formula & symmetry & case & functional & remark & result \\
\hline
B2AsP & P-4m2, No. 115 & 4/4 SL & DFT-LDA & - & volume 12 Å³/atom \\
TiRhCu4 & F-43m, No. 216 & - & DFT (PBEsol) & - & bulk modulus 189 GPa \\
Ta2VRu & P4/mmm, No. 123 & - & TASK & - & calculated band gap 0.0 eV \\
GeP & - & 2D sheet, bilayer, one layer rotated by 180°, P directly above Ge & HSE06+D3 & doubtful & electron affinity 4.3 eV \\
A15 Nb3Al & Pm-3n, No. 223 & - & SevenNet-0 (machine-learned potential) & - & volume 18 Å³/atom \\
MgZnSbN3 & Cm, No. 8 & 1/1 SL & TASK & - & electron effective mass 0.20 m_e \\
ZrSnS2TeSe & Pm, No. 6 & 1/1 SL & r2SCAN+D3(BJ) & - & density of states within about 0.4 eV of the Fermi level 0.176 states/eV per atom \\
Hf3Zr3N2 & R32, No. 155 & 1/1 SL & WC & - & density of states within about 0.4 eV of the Fermi level 0.735 states/eV per atom \\
Mn2CoRhZn4 & P4/mmm, No. 123 & 1/1 SL & MACE-MPA-0 (machine-learned potential) & - & formation energy -0.1 eV/atom \\
Fe3Co3Pt2 & Pmm2 & 1 + 1 superlattice & PET-OMat-S (machine-learned potential) & - & shear modulus (Hill average) 109.2 GPa; Young's modulus (Hill average) 275.9 GPa; highest zone-centre vibration of the computed cell 272.2 cm⁻¹; Poisson's ratio (Hill average) 0.263; longitudinal speed of sound in a polycrystal 5.076 km/s; transverse speed of sound in a polycrystal 2.878 km/s \\
Co2V2Se3S3 & Pm, No. 6 & 1/1 SL & DFT (r2SCAN) & - & density of states within about 0.4 eV of the Fermi level 0.522 states/eV per atom \\
ScNbO4 & P21212 & - & DFT (PBEsol) & - & volume 12 Å³/atom \\